First-principles data

With r2SCAN+rVV10//rev-vdW-DF2, we obtain for CHCHCO adsorbed on the Rh(211) surface (remark: the same calculation in rev-vdW-DF2 missed its lab check; the slab's lower magnetic state isn't used) an E_f [CH4(g)/H2O(g)/H2(g) reference] of 3.19 eV.
With RPBE//rev-vdW-DF2, we obtain for CC(O)CO adsorbed on the Mo(111) surface (remark: the same calculation in rev-vdW-DF2 missed its lab check) an E_f [CH4(g)/H2O(g)/H2(g) reference] of 4.46 eV.
With RPBE//rev-vdW-DF2, we obtain for NH adsorbed on Ru(0001) precovered with 9.8 NH per nm² (1.02 nm² cell) (remark: the same calculation in rev-vdW-DF2 missed its lab check on clean surfaces) an E_form using NH3 gas and H2 gas as references of 1.01 eV and a shift in adsorption energy vs. the clean surface (positive if weaker) of 1.27 eV.
With r2SCAN, we obtain for (O2)_i in a-InGaZnO4 (3 K/ps quench) (adjacent to a void, where the 0 charge state is a spin-triplet O2 molecule with one O coordinated to In at 2.58 Å and the other to no cation, EF at the conduction band edge, with respect to gaseous O2) (remark: a learned potential made the glass; not checked against measurements, and a related check on crystals missed; without dispersion; one site in one model) an E_f (q = 0) of 0.77 eV, an E_f (q = -1) of 0.12 eV and an E_f (q = -2) of -0.28 eV.